Calculated properties

1. W (space group Pm-3n), In substituting for W (12-fold site), 1 in 32: MACE-MPA-0 (machine-learned potential) substitution energy E_sub 1.31 eV